{"compound": "tetragonal Cs2TlVSe4 (100)", "space_group": "I-42m, tetragonal", "system": "4.2 Å thick film", "method": "r²SCAN+D3(BJ)", "electron affinity [eV]": 3.3}